We ran HSE on W on Hf's site in monoclinic HfO2 (P21/c) (charge -1, spin 3/2, about C1 symmetry, nucleus: O with 3 Hf at 2.07 to 2.13 Å and 1 W at 2.72 Å, 2.72 Å from the atom with the most spin) and found that its principal ¹⁷O hyperfine value (smallest in size) is -12.2 MHz, its principal ¹⁷O hyperfine value (middle in size) is -12.5 MHz, its principal ¹⁷O hyperfine value (largest in size) is -17.8 MHz and its core-polarization part of the isotropic ¹⁷O hyperfine coupling is 1.31 MHz.